Simulation summary

Within transition-state theory on rev-vdW-DF2//r2SCAN+rVV10 (no better than guessing on published processes), the initial uptake of (2,4-dimethylpentadienyl)(ethylcyclopentadienyl)ruthenium after the inhibitor (dimethylamino)trimethylsilane (100 Pa; a layer with a one-molecule gap in each cell wherever it stays) on bare Ru(0001) versus amorphous SiO2 with 4.1 OH per nm² (precursor at 10 Pa) (remark: this method missed its lab check on sticking probabilities; first steps on ideal surfaces, not a film's selectivity; one patch of a glass that a learned potential made; the slab has a lower form; this approach missed its lab check on selectivity; uptake on Ru(0001) may be too high; uptake on SiO2 is rough) is found to have a log10 of the Ru(0001)/SiO2 uptake rate ratio at 150 °C of 20.7 and a log10 of the Ru(0001)/SiO2 uptake rate ratio at 250 °C of 17.8.